Calculated properties

Q: What does HSE06 give for C_Si in zinc-blende GeSi?
A: The single stable charge state of the dopant is 0.00 e.

Q: What does r2SCAN+rVV10 with HSE06 band edges give for B_In in cubic indium monophosphide (space group F-43m)?
A: The single stable charge state of the dopant is 0.00 e.